Calculated properties

According to r²SCAN+rVV10, a free-standing wurtzite (P6_3mc) ZnO(0001) slab with 7 cation layers (2 × 2, OH⁻ and H⁺ adsorbed on the positive and negative faces respectively, 2 of each per cell, 1 Ca for Zn per 36 Å² cell in the middle layers) (remark: not checked against measurements) has a solution energy (taking up rock-salt CaO and giving off wurtzite ZnO) of 0.787 eV per Ca.

At the LDA on r²SCAN+rVV10 geometries level, a free-standing (101) film of 6 cation layers cut from anatase (I41/amd) TiO2 (2×1 cell, bare, doped with 1 Ca for Ti and 1 O vacancy per 39 Å² cell, dopants in the second cation layer) (remark: not checked against measurements) shows a solution energy (taking up rock-salt CaO and giving off rutile TiO2) of 1.362 eV per Ca and an E_vac offset change vs. undoped film (dopant-side face − far face) of -0.03 eV.